| formula | symmetry | method | result |
|---|---|---|---|
| Sc2Ni2Be | C2/c | DFT (r2SCAN) | orbital-resolved DOS at EF for Sc 3d (eV⁻¹ per Sc atom) 0.93; orbital-resolved DOS at EF for Ni 3d (eV⁻¹ per Ni atom) 0.34 |
| Sc3Ni2Zn3 | P-62m | DFT (r2SCAN) | wavelength of the reflectance dip 420 nm; reflectivity at the dip wavelength 51 % |
| Zr2NiGe | P21/m | DFT (r2SCAN) | elastic constant C46 -5.1 GPa |
| Cs3BiPu2Te6 | C2/m | r2SCAN+rVV10 | Pu–Te nearest-neighbor distance 3.16 Å; Bi–Te nearest-neighbor distance 3.17 Å; Cs–Te nearest-neighbor distance 3.79 Å |
| MnAlSiO5 | Pnnm | r2SCAN+U | O 2p orbital occupancy per atom 5.2; barycentre of the filled part of the O 2p band referenced to the valence band edge Ev -3.67 eV |
| Co2Ga3 | P-3m1 | DFT (r2SCAN) | elastic constant C11 238 GPa; elastic constant C12 99.1 GPa; elastic constant C13 69.6 GPa; elastic constant C33 322 GPa; elastic constant C44 68.1 GPa; elastic constant C14 -12.4 GPa |
| Sc5HfPd4 | P4/mmm | DFT (r2SCAN) | Re(ε) at 633 nm -7.4; absorptive part ε2 of the complex permittivity for 633 nm light 8.3 |
| Er3Fe2Ge3 | Cmcm | DFT (r2SCAN) | maximum atomic-sphere spin moment excluding 4f moments 2.58 μB; ΔE (lowest non-altermagnetic order minus lowest altermagnetic order) -55 meV per magnetic atom |